Calculated properties

Q: What does r2SCAN give for a (110)-oriented Ru₄Pt₃ surface (space group I4/mmm, tetragonal) (3.8 Å thick film)?
A: The γ_surf is 2.70 J/m2.

Task: estimate the HISS+SOC result for a (100)-oriented HfNiGe₂ surface (space group P4/nmm, tetragonal) (3.8 Å thick film) (remark: doubtful: it includes the strain energy of another functional's geometry).
Answer: γ_surf 1.68 J/m2

Task: estimate the SG4 result for a (010)-oriented TiAl₂ surface (space group Pmmn, orthorhombic) (3.7 Å thick film) (remark: doubtful: it includes the strain energy of another functional's geometry).
Answer: γ_surf 1.75 J/m2

Q: What does r2SCAN give for a (010)-oriented RuCo₄Ni surface (space group Amm2, orthorhombic) (3.8 Å thick film) (remark: doubtful)?
A: The γ_surf is 2.51 J/m2.

Task: estimate the r2SCAN+SOC result for a (110)-oriented Pd₄Te surface (space group P-42₁c, tetragonal) (7.6 Å thick film) (remark: doubtful: it includes the strain energy of another functional's geometry).
Answer: γ_surf 1.18 J/m2

Q: What does r2SCAN give for the (10-10) surface of ZrTi5 (space group P-62m) (17.7 Å film)?
A: The γ_surf is 2.11 J/m2.

Q: What does r2SCAN give for a (11-20)-oriented Ge₃Si₂C surface (space group P3m1, trigonal) (3.7 Å thick film) (remark: doubtful: it includes the strain energy of another functional's geometry)?
A: The γ_surf is 0.75 J/m2.

Task: estimate the HISS result for a (11-20)-oriented Cs₂K₂HgSb₂ surface (space group R-3m, rhombohedral) (15.2 Å thick film) (remark: doubtful: it includes the strain energy of another functional's geometry).
Answer: γ_surf 0.21 J/m2